Calculated properties

When the dissociation of adsorbed MoF5 into adsorbed MoF4 and F on the Cl-covered, Si-terminated Mo3Si(110) surface (7.4 Cl nm⁻²) (1.35 nm² of surface per periodic cell) is calculated with harmonic transition-state theory on RPBE//rev-vdW-DF2 (remark: the layer rearranges into a higher form than its reference, and a lower one may exist; it may split as it lands; the saddle has no imaginary mode on a rigid slab; may be too fast, as any rise to the separated fragments isn't counted; the reactant is unbound in this method, so this means little), the log10 k_fwd (s⁻¹) at 200 °C is 8.1, the log10 k_fwd (s⁻¹) at 300 °C is 9.1 and the log10 k_fwd (s⁻¹) at 400 °C is 9.7.

When the reaction NiCl2* → NiCl* + Cl* on Si-terminated NiSi2(111) precovered with 15.6 Ni per nm² (1.15 nm² cell) is calculated with harmonic transition-state theory on RPBE//rev-vdW-DF2, the log10 k_fwd (s⁻¹) at 200 °C is 7.2, the log10 k_fwd (s⁻¹) at 300 °C is 8.1, the log10 k_fwd (s⁻¹) at 400 °C is 8.8, the log10 of the reverse rate coefficient in s⁻¹ per surface site at 300 °C, for unit coverages of the reacting species is 10.7 and the reactive sticking coefficient at 300 °C (log10) is 0.0.

When the reaction Cu(Me-amd)* → Cu(CH3NC(CH3)NCH2)* + H* on Al-terminated θ-CuAl2(001) precovered with 6.8 CH3 per nm² (1.46 nm² cell, Me-amd: N,N'-dimethylacetamidinate) is calculated with harmonic transition-state theory on RPBE//rev-vdW-DF2 (remark: the surface itself rearranges; the layer rearranges into a higher form than its reference, and a lower one may exist; may be too fast, as any rise to the separated fragments isn't counted), the log10 k_fwd (s⁻¹) at 200 °C is -3.5, the log10 k_fwd (s⁻¹) at 300 °C is -0.6, the log10 k_fwd (s⁻¹) at 400 °C is 1.5 and the log10 of the reactive sticking coefficient at 300 °C, neglecting site blocking by the layer is -9.1.

When the reaction CHC* + O* → C2* + OH* on Ir(100) is calculated with harmonic transition-state theory on optB88-vdW//rev-vdW-DF2 (remark: the same calculation in rev-vdW-DF2 missed its lab check on barriers), the log10 of the forward rate constant in s⁻¹ at 200 °C, per site at unit coverages is 0.7, the log10 of the forward rate constant in s⁻¹ at 300 °C, per site at unit coverages is 2.9, the log10 of the forward rate constant in s⁻¹ at 400 °C, per site at unit coverages is 4.4 and the log10 of the reverse rate coefficient in s⁻¹ per surface site at 300 °C, for unit coverages of the reacting species is 9.0.